Computed values

| Formula | Symmetry | Functional | Remark | Hole mass (harmonic mean over directions) [m_e] |
|---|---|---|---|---|
| RbNiSbF$_{6}$ | No. 143 | r²SCAN | doubtful | 6.196 |